First-principles data

Calculations on monoclinic (P21/c) HfO2 with Sc on 12.5% of the cation sites and Nb on 12.5% of the cation sites (stress-free, one quasi-random Hf24Sc4Nb4O64 cell) with r²SCAN (remark: not checked against measurements) yield a shortest edge of the pseudocubic cell of 5.090 Å, a middle edge of the pseudocubic cell of 5.161 Å and a longest edge of the pseudocubic cell of 5.276 Å.

Calculations on the mean line of the regular As atoms inside the AlAs in a stack of pseudomorphic AlAs on GaAs(001) with r2SCAN ΔSCF on HSE06 geometries (remark: one small model of the interface; includes this model's interface dipole) yield a difference of the As 3d binding energy from that of gaseous AsH3 (the solid's counted from the valence band maximum of GaAs, and the gas's from the vacuum level) of -8.35 eV.

With harmonic transition-state theory on RPBE//rev-vdW-DF2, we obtain for the decomposition of surface-bound NC(O)O to surface-bound CO2 and nitrogen adatom on Cu(111) a log10 of the forward rate constant in s⁻¹ (200 °C) of 8.9, a log10 of the forward rate constant in s⁻¹ (300 °C) of 9.7, a log10 of the forward rate constant in s⁻¹ (400 °C) of 10.3 and a log10 of the backward rate constant in s⁻¹ (300 °C, per site at unit coverages) of 6.6.

With transition-state theory on r2SCAN+rVV10, we obtain for the reaction N-H* + WOCl4 → N-WOCl3* + HCl on a-Si3N4 surface bearing 4.3 NH2 groups and 4.3 NH groups per nm² (in-plane cell area 1.16 nm², pressure of the gas 10 Pa) (remark: this method missed its lab check on sticking probabilities; includes a surface proton's move; its edge-sharing tetrahedra may be unusually reactive; one patch of a glass that a learned potential made; the saddle may be that of another motion; the slab has a lower form) a Arrhenius activation energy of the reaction from the adsorbed state (250 °C) of 1.31 eV, a log10 of the prefactor of the reaction from the adsorbed state in s⁻¹ (250 °C) of 15.7 and a log10 of the rate constant of the reaction from the adsorbed state in s⁻¹ (250 °C) of 3.0.

Calculations on vacancy-assisted Na migration in tantalum disilicide (P6222) (substitutional on the Si site, paired with V_Si) with optB86b-vdW on r2SCAN geometries (remark: the same calculation in r2SCAN missed its lab check) yield an activation energy of diffusion at a fixed vacancy concentration of 0.83 eV.

With rev-vdW-DF2//r2SCAN+rVV10, we obtain for the reaction Ta(NtBu)(NMe2)3 → C10H26N4Ta* + H* (by C-H scission; Ta(NtBu)(NMe2)3 = (tert-butylimido)tris(dimethylamido)tantalum) on clean W(110) surface (lateral cell area: 1.13 nm²) (remark: not checked against measurements) a reaction energy (from the separated reactants to the adsorbed products, with the surface annealed) of -5.08 eV.

With r²SCAN, we obtain for a three-Ga-backed N dangling-bond trap near SiO2 on polar-face GaN (0.8 Å into the GaN from interface 2, the N face, (000-1), of GaN against SiO2, total charge 0, reaction: N-H → bare N + H on a nearby anion) (remark: one path at one site in one model; not checked against measurements) a forward barrier of 1.37 eV, a reverse barrier of 0.13 eV and a reaction energy (final less initial state) of 1.24 eV.

Calculations on beta′-AgZn (Pm-3m) with LAK (remark: not checked against measurements) yield a ballistic conductance per area (across the (001) plane) of 0.908 ×10¹⁵ S/m², a ballistic conductance per area (across the (110) plane) of 0.890 ×10¹⁵ S/m², a ballistic conductance per area (across the (111) plane) of 0.945 ×10¹⁵ S/m² and a ballistic conductance per area (mean over all planes) of 0.913 ×10¹⁵ S/m².

With LAK, we obtain for Pd3Tl2S2 (R-3m) (crystal structure from r2SCAN) a ballistic conductance per area (across the (0001) plane) of 0.328 ×10¹⁵ S/m², a ballistic conductance per area (across the (10-10) plane) of 0.309 ×10¹⁵ S/m², a ballistic conductance per area (across the (11-20) plane) of 0.309 ×10¹⁵ S/m² and a ballistic conductance per area (across the (10-11) plane) of 0.303 ×10¹⁵ S/m².

With r2SCAN+rVV10//rev-vdW-DF2, we obtain for CHCH2CCCH/Rh(211) (remark: the same calculation in rev-vdW-DF2 missed its lab check; the slab's lower magnetic state isn't used) a formation energy (against CH4(g) and H2(g)) of 5.14 eV.

Calculations on an O atom (bonded to 3 In; 3.43 Å from the defect) at an O vacancy holding two H (charge +2; as one H on metal and a hydroxyl; the missing O was bonded to 4 In; nearest metals In at 1.9 Å, In at 2.2 Å, In at 2.3 Å, In at 2.5 Å and In at 3.7 Å) in amorphous In2O3 with LAK on r2SCAN geometries (remark: such values missed their lab check; a learned potential made the glass) yield a quadrupole coupling C_Q of ¹⁷O of 4.56 MHz.

Calculations on an In atom (neighbours O at 2.10, 2.16, 2.19, 2.20 and 2.23 Å; nearest metal Zn at 2.95 Å; 2.63 Å from the defect) at an O vacancy holding one H (charge 0; as H on metal; the missing O was bonded to 1 In and 3 Zn; nearest metals In at 1.9 Å, Zn at 1.9 Å, In at 2.4 Å, In at 2.6 Å and Zn at 3.2 Å) in amorphous InZnO_x (In/Zn = 1/2) with LAK on r2SCAN geometries (remark: not checked against measurements; a learned potential made the glass; it may ionize in a larger cell; the isotropic part lacks core polarization; this form is never the stable one in HSE06) yield an isotropic ¹¹⁵In hyperfine coupling of 17.6 MHz, a principal ¹¹⁵In hyperfine value (smallest in size) of 14.5 MHz, a principal ¹¹⁵In hyperfine value (middle in size) of 15.3 MHz and a principal ¹¹⁵In hyperfine value (largest in size) of 22.8 MHz.

With HSE06-D3(BJ)//r2SCAN+rVV10, we obtain for the reaction Mg(C5H5)2(g) → MgC5H5* + C5H5* (dissociative adsorption; MgC5H5 goes to the In atom and C5H5 to the P atom) at two top atoms that surface each other across a trough (bare In and bare P) on clean InP(110) (1.47 nm² cell) (remark: not checked against measurements) an adsorption energy before reaction (negative if bound) of -1.34 eV and a reaction energy (from the separated reactants to the product) of -0.19 eV.

With HSE06 on r2SCAN geometries, we obtain for As on Ga's site at the As core of the 90° Shockley partial in GaAs (F-43m) (Burgers vector 1/6⟨112⟩, line along ⟨110⟩, glide plane (111), core structure: glide set, with the double-period reconstruction, one defect per 16.0 Å of line) (remark: not checked against measurements; includes the potential of a charged line, which depends on the cell) a transition level above the bulk valence band (0/-2, at the core) of 0.62 eV.

With BEEF-vdW on rescaled rev-vdW-DF2 geometries, we obtain for P in place of one Co atom 3.8 Å below the Si-terminated CoSi2(111) surface (remark: the same calculation in rev-vdW-DF2 missed its lab check on pure metals; the thin clean slab is slightly more stable with its upper planes slid) a substitution energy (P taken from gaseous PH3 minus 3/2 H2, Co returned to ferromagnetic solid Co) of 1.42 eV.

Calculations on interstitial F at the asymmetric 52.2° grain boundary (3 -4 0)/(2 -11 10) (Σ75) in bcc Mo (site ranked 16 of 129 from the most stable by a learned potential, 0.67 solute atoms per nm²) with RPBE (remark: not checked against measurements) yield a segregation energy from its most stable site in bulk Mo (negative if bound) of -2.33 eV.

With PBE0-D3(BJ), we obtain for the gas-phase reaction Sn(tBu)Cl3 → SnHCl3 + Me2C=CH2 (remark: not checked against measurements) a reaction enthalpy at 298 K of 128.0 kJ/mol and a reaction entropy at 298 K and 1 bar of 176 J/(mol K).

With ωB97M-V//ωB97X-D3(BJ), we obtain for the reaction Mo(PF3)2(g) + e⁻ → Mo(PF3)⁺(g) + PF3⁻(g) + e⁻ (remark: not checked against measurements; a ground state's spin is unsure) a thermochemical threshold energy at 0 K of 7.88 eV.

Calculations on cleavage on the (110) plane of silicon (Fd-3m) (stepped cleavage surface, 7.69 Å × 10.88 Å surface cell) with r2SCAN+rVV10 on r2SCAN geometries (remark: not checked against measurements) yield a relaxed work of separation (both faces together, for the lowest structure found in r2SCAN) of 3.66 J/m².

With r2SCAN+rVV10, we obtain for Ca-doped monoclinic HfO2 (P21/c) with Ca on 3.12% of cation sites and charge-compensating vacancies on 1.56% of O sites (film constrained in plane to the (001) net of the polar phase, biaxially strained by +2%, own lowest-energy orientation, alloy modeled by one Hf31CaO63 SQS) (remark: not checked against measurements) a shortest edge of the pseudocubic cell of 5.122 Å, a middle edge of the pseudocubic cell of 5.127 Å and a longest edge of the pseudocubic cell of 5.340 Å.

Calculations on a Hf atom (bonded to 4 O at 1.97 to 2.12 Å and 2 Pt at 2.67 to 3.29 Å; 2.7 Å into the monoclinic HfO2(010) from the electrode's outer plane) in a stack of monoclinic HfO2(010) between Pt(111) electrodes with PBEsol ΔSCF on r2SCAN geometries (remark: atoms' shifts narrowly missed their lab check; one small model of the interface; the oxide's binding energies are probably too high) yield a difference of the Hf 4f binding energy from that of gaseous HfF4 (the solid's counted from the Fermi level, and the gas's from the vacuum level) of -9.08 eV.

With rev-vdW-DF2, we obtain for the decomposition of surface-bound CH3CH(CH)OH to surface-bound CH3CH(C)OH and hydrogen adatom on Co(0001) (remark: not checked against measurements) a reaction energy (each species adsorbed separately) of -0.37 eV.

Calculations on Fe on Zn's site in zinc-blende ZnSe (F-43m) with r2SCAN with HSE06 band edges (remark: such peaks were too low in GaN; this method missed its lab check on levels) yield an emission peak if radiative (electron capture at charge +1) of 1.44 eV.

Calculations on O trapped at a vacancy of Mo in Mo3Al (Pm-3n) with RPBE on rescaled r2SCAN geometries (remark: not checked against measurements) yield a log10 of the vacancies per host atom needed to trap half of the O (100 °C) of -28.9, a log10 of the vacancies per host atom needed to trap half of the O (400 °C) of -16.3 and a log10 of the vacancies per host atom needed to trap half of the O (800 °C) of -10.4.